Within HSE06, a Ge vacancy close to the interface of a Si<sub>0.75</sub>Ge<sub>0.25</sub> epilayer pseudomorphically strained to Si(001) (7.6 angstroms inside the Si<sub>0.75</sub>Ge<sub>0.25</sub> from interface 1, at a site with 2 Ge and 2 Si bonds) (remark: one site in one model; a nearby site is lower; a lower state of another sort isn't counted; this method missed its lab check) is found to have an energy of the -1/-2 transition level relative to the valence-band edge of Si<sub>0.75</sub>Ge<sub>0.25</sub> of 0.58 eV, a (-1/-2) charge transition level below the CBM of Si<sub>0.75</sub>Ge<sub>0.25</sub> of 0.34 eV, a thermodynamic charge-state transition energy (-1/-2) from the top of the silicon valence band of 0.84 eV and a trap depth below the Si conduction band, -1/-2 transition of 0.29 eV.

Within HISS, a vacant O site near the interface of SiO<sub>2</sub> on the (001) surface of Si<sub>0.75</sub>Ge<sub>0.25</sub> strained to Si (z = 4.5 Å into a-SiO<sub>2</sub> (z = 0 at interface 2), bonding neighbors: 2 Si) (remark: one site in one model; one charge is only metastable; the same calculation in HSE06 missed its lab check) is found to have an energy of the +1/0 transition level relative to the valence-band edge of Si<sub>0.75</sub>Ge<sub>0.25</sub> of -1.91 eV.

Within TASK, a vacant O site near the boundary between HfO<sub>2</sub>/SiO<sub>2</sub> and a Si<sub>0.75</sub>Ge<sub>0.25</sub>(001) layer constrained to the in-plane Si lattice constant (0.1 Å into the amorphous SiO2 from interface 1, the upper (001) face of Si0.75Ge0.25 against SiO2, at a site bonded to 2 Si) (remark: one site in one model; one charge is only metastable; the same calculation in HSE06 missed its lab check) is found to have an energy of the 0/-1 transition level relative to the valence-band edge of Si<sub>0.75</sub>Ge<sub>0.25</sub> of 3.09 eV, an energy of the 0/-2 transition level relative to the valence-band edge of Si<sub>0.75</sub>Ge<sub>0.25</sub> of 2.11 eV and an energy of the -1/-2 transition level relative to the valence-band edge of Si<sub>0.75</sub>Ge<sub>0.25</sub> of 1.12 eV.